Simulation summary

Compound & Theory & Remark & Work of separation [J/m²] \\
\hline
Fm-3m Ag(100) on Fm-3m Li2S(111) & r2SCAN+rVV10 & this method failed a lab check: work of separation & 0.575 \\